Within r²SCAN, an oxygen interstitial (O_i) in diamond (carbon) (zero net charge) is found to have a radial distance R of the 2 nearest C atoms from O of 1.27 Å and an O–C distance (3rd to 4th nearest C atoms) of 1.89 Å.